Computed values

Compound; Symmetry; System; Method; Remark; Result
ThCuAsO; P4/nmm; -; SG4; without LO-TO splitting; highest phonon wavenumber at q = 0 (without LO–TO splitting) 439 1/cm
MgIr2; P63/mmc; neutral Ir vacancy (12-fold site), 36-atom cell, Ir-rich; MACE-MPA-0 (machine-learned potential); -; defect formation energy 1.22 eV
La2Fe3; P-3m1; (10-10) surface, 7.0 Å film; DFT (PBEsol); -; magnetic moment 0.74 μB per atom
KPbF2Br; Cmcm; -; DFT (PBEsol); -; cell volume per atom 22.2 A^3/atom